First-principles data

crystal & system & theory & remark & reverse barrier [eV] \\
\hline
otherwise hydrogen-covered silicon (110) surface & reaction BH3(g) → BH2* + H* (dissociative adsorption) at two bonded surface atoms (bare Si and bare Si), 1.25 nm² cell & r2SCAN+rVV10 & this method missed its lab check on barriers; a higher saddle may lie on the way; the saddle covers only a later part of the step; the saddle covers only part of the step & 0.30 \\